Calculated properties

BaGa12O19 (P63mc) / r²SCAN+SOC / spin-orbit-induced spin splitting in the valence band: 0.00 meV / spin-orbit-induced spin splitting in the conduction band: 0.00 meV
GaNOZn (Pmc21) / r²SCAN+SOC / spin-orbit-induced spin splitting in the valence band: 3 meV / spin-orbit-induced spin splitting in the conduction band: 0.00 meV
Ac2CaCeP4 (P2/m) / r²SCAN+SOC / spin-orbit-induced spin splitting in the valence band: 0.00 meV / coefficient α of the SOC-induced valence-band spin splitting: 0.00 eV Å / spin-orbit-induced spin splitting in the conduction band: 0.00 meV / k-linear conduction-band spin-splitting coefficient: 0.00 eV Å
CsCp (C5H5Cs) (Pnma) / r²SCAN+SOC / spin-orbit-induced spin splitting in the valence band: 0.00 meV / coefficient α of the SOC-induced valence-band spin splitting: 0.00 eV Å / spin-orbit-induced spin splitting in the conduction band: 0.00 meV / k-linear conduction-band spin-splitting coefficient: 0.00 eV Å